{"formula": "amorphous InGaZnO4 cooled from the melt at 3 K/ps", "case": "Zn atom (neighbours O at 1.99, 2.01 and 2.01 Å; H at 1.65 Å; nearest metal Zn at 2.80 Å; 1.65 Å from the defect) at interstitial H (charge -1; as H on metal; nearest metals Zn at 1.7 Å, In at 2.0 Å, Ga at 2.4 Å, Zn at 3.0 Å and Ga at 3.1 Å)", "xc": "r2SCAN ΔSCF", "remark": "not checked against measurements; a learned potential made the glass; usually not the lowest form at this charge; without the cell's charged background, about 0.2 eV higher per unit of positive charge", "Zn 2p BE shift vs. mean Zn BE of the defect-free film [eV]": -0.21}